DFT results

According to DFT-r2SCAN, ZrPt3Al2 [P63/mmc] has an interband ε2 averaged over 800–2500 nm of 28.